First-principles data

## Nb10Ga6C in P-31m, V substituting for Nb (site 1 of 3), 1 in 30
r²SCAN results
DOS near EF (about ±0.4 eV): 0.533 states/eV per atom

## AuSn3Te4 in R3m, neutral Te-on-Sn antisite (site 1 of 3), 32-atom cell
r²SCAN results
DOS near EF (about ±0.4 eV): 0.332 states/eV per atom

## CuAl2Ru2 in P4/m
LDA results
DOS near EF (about ±0.4 eV): 0.659 states/eV per atom

## B2 WMo in Pm-3m, neutral W vacancy, 32-atom cell
PBEsol+SOC results
DOS near EF (about ±0.4 eV): 0.550 states/eV per atom

## Ni7Au2 in P-31m, no. 162
HSE06 results
DOS near EF (about ±0.4 eV): 0.296 states/eV per atom
spin polarisation near the Fermi level: -41.02 %
largest atomic spin magnetic moment: 0.961 Bohr magnetons

## La3Ir2 in R-3, no. 148, Hf_La defect (14-fold site), 1/18 substitution
r²SCAN results
DOS near EF (about ±0.4 eV): 0.781 states/eV per atom

## Sr3Fe2CoO9 in P-3m1, no. 164, La_Sr defect (site 1 of 2), 1/9 substitution
r2SCAN+rVV10 results
DOS near EF (about ±0.4 eV): 0.220 states/eV per atom
spin polarisation near the Fermi level: -24.67 %
total spin magnetic moment of the cell: 28.67 Bohr magnetons
largest atomic spin magnetic moment: 3.115 Bohr magnetons

## NbMo2SSe5, S_Se⁰ defect (site 2 of 5) in a sheet, 27 atoms per supercell
HSE06 results
DOS near EF (about ±0.4 eV): 0.233 states/eV per atom

## TaMoSi in P-62m, no. 189, Mn_Mo defect, 1/9 substitution
r²SCAN results
DOS near EF (about ±0.4 eV): 0.322 states/eV per atom

## TaNi3 in P6_3/mmc, no. 194, substitutional vanadium on the Ta site, 1/6 substitution
GGA-PBEsol results
DOS near EF (about ±0.4 eV): 0.605 states/eV per atom

## Zr4Zn2In5 in P2/m, no. 10
r2SCAN+SOC results
DOS near EF (about ±0.4 eV): 0.402 states/eV per atom

## Cu3Au5 in Amm2, no. 38
BEEF-vdW results
DOS near EF (about ±0.4 eV): 0.297 states/eV per atom